First-principles data

Crystal; Space group; Case; Functional; Result; observed
Bi2SbAs; Fd-3m; -; r2SCAN+rVV10; volume 29.0 Å³ per atom; -
Lu2Br5Cl; Pnc2, no. 30; temperature: 300; Boltzmann equation in PET-MAD, on a structure that the potential relaxed and DFT didn't; "share of the lattice thermal conductivity that is tunnelling between modes at 300 K by the Boltzmann equation in a learned potential 12.22 %; share of the heat-carrying phonons' scattering that is by four-phonon collisions at 300 K by the Boltzmann equation in a learned potential 16.4 %; free path beyond which half of the heat is carried at 300 K by the Boltzmann equation in a learned potential 19.5 nm; lattice thermal conductivity along a at 300 K by the Boltzmann equation in a learned potential 0.56 W/(m K); lattice thermal conductivity along b at 300 K by the Boltzmann equation in a learned potential 0.79 W/(m K); lattice thermal conductivity along c at 300 K by the Boltzmann equation in a learned potential 0.99 W/(m K)"; -
LaYCS; R3m; -; HSE06; net moment 0.00 μB per atom; -
Na2In2Sb7As; P21/m; temperature: 300; r2SCAN; "lattice thermal conductivity in its best direction at 300 K by the Boltzmann equation in r2SCAN 1.52 W/(m K); mean lattice thermal conductivity with one isotope of each element at 300 K by the Boltzmann equation in r2SCAN 0.76 W/(m K); share of the heat-carrying phonons' scattering that is by four-phonon collisions at 300 K by the Boltzmann equation in r2SCAN 19.7 %; free path beyond which half of the heat is carried at 300 K by the Boltzmann equation in r2SCAN 10.6 nm; lattice thermal conductivity along a at 300 K by the Boltzmann equation in r2SCAN 0.37 W/(m K); lattice thermal conductivity along b at 300 K by the Boltzmann equation in r2SCAN 1.52 W/(m K)"; -
Hf3TaBe4Ge4(10-14) surface; P-3m1, no. 164; -; r2SCAN; surface energy 1.55 J/m²; -
MnGe2O6; P4_2/mnm, no. 136; -; r2SCAN+U; "shear modulus 144 GPa; Young's modulus 363 GPa"; -
YB(0001) surface; R-3m, no. 166; -; r2SCAN+D4; work function 3.83 eV; -
Mg3BiSb5; I212121; -; r2SCAN+rVV10; "lattice thermal conductivity along a at 300 K by the Boltzmann equation in r2SCAN 1.75 W/(m K); lattice thermal conductivity along b at 300 K by the Boltzmann equation in r2SCAN 1.26 W/(m K); lattice thermal conductivity along c at 300 K by the Boltzmann equation in r2SCAN 2.34 W/(m K); free path beyond which half of the heat is carried at 300 K by the Boltzmann equation in r2SCAN 55.2 nm; mean lattice thermal conductivity with one isotope of each element at 300 K by the Boltzmann equation in r2SCAN 1.80 W/(m K); share of the heat-carrying phonons' scattering that is by four-phonon collisions at 300 K by the Boltzmann equation in r2SCAN 10.4 %"; -
B5As4P; I-4, no. 82; temperature: 300; Boltzmann equation in PET-MAD, on a structure that the potential relaxed and DFT didn't; "share of the lattice thermal conductivity that is tunnelling between modes at 300 K by the Boltzmann equation in a learned potential 0.04 %; share of the heat-carrying phonons' scattering that is by four-phonon collisions at 300 K by the Boltzmann equation in a learned potential 7.4 %; free path beyond which half of the heat is carried at 300 K by the Boltzmann equation in a learned potential 511.8 nm; lattice thermal conductivity along a at 300 K by the Boltzmann equation in a learned potential 256.98 W/(m K); lattice thermal conductivity along b at 300 K by the Boltzmann equation in a learned potential 256.98 W/(m K); lattice thermal conductivity along c at 300 K by the Boltzmann equation in a learned potential 260.47 W/(m K)"; -
Zn2SnSiN4; Pmn2_1, no. 31; -; r2SCAN; "density 5.90 g/cm³; energy above competing phases 21 meV/atom; cohesive energy 4.26 eV/atom"; -
Cu5MgO8; I-4m2, no. 119; -; r2SCAN+U; "largest atomic moment 0.99 μB; magnetisation 0.00 T"; -
gamma-InSe; -; -; DD-RSH-CAM with spin-orbit coupling; calculated excess of the least direct gap over the band gap by DD-RSH-CAM 0.00 eV; -
CsRbHfWO3(BO3)2; Pna21; -; HSE06; calculated least direct gap 3.95 eV; -
Zn2Re2O9; C2/m, no. 12; -; r2SCAN; net moment 0.00 μB per atom; -
MgAl3(0001) surface; R-3m, no. 166; -; r2SCAN; surface energy 0.79 J/m²; -
BiCuSn3Te5; P3m1, no. 156; -; r2SCANh; calculated band gap 0.43 eV; -
GeS; Cmcm, no. 63; -; HSE06 with spin-orbit coupling; calculated band gap 0.39 eV; GeS (orthorhombic, Pnma): band gap 1.8 eV
CuTiO3; P-1; -; r2SCAN+U; bulk modulus 144 GPa; -
Fe2SiS4; P-42m, no. 111; -; r2SCAN with the gap of HSE06, with independent particles; "film's extinction coefficient k at 193 nm 0.88; film's refractive index n at 193 nm 1.99"; -
La3MnON4; I4/mcm, no. 140; -; r2SCAN; energy of formation -1.73 eV per atom; -
Ba2TiO4; Fmm2; -; PBEsol; "largest longitudinal piezoelectric stress coefficient 9.16 C/m²; largest longitudinal piezoelectric voltage coefficient 40.9 mV m/N; hydrostatic piezoelectric coefficient 44.3 pC/N; largest coupling of a longitudinal thickness vibration 29.3 %; least principal strain coefficient in a field along the polar axis -27.4 pC/N; largest coupling of a shear thickness vibration 43.6 %"; -
CuBe3AlO5; P6_3mc, no. 186; -; r2SCAN; "share of the positive part of the expansion at 300 K that modes with a negative Grüneisen parameter cancel, by r2SCAN 1 %; mean linear thermal expansion at 300 K in the full quasi-harmonic approximation by r2SCAN 5.3 10⁻⁶/K"; -
CsGaCl3; Fm-3m; -; r2SCAN+rVV10; bulk modulus 26 GPa; -
ZrTiIr2As2; P-4m2, no. 115; -; HSE06; volume 17.9 Å³ per atom; -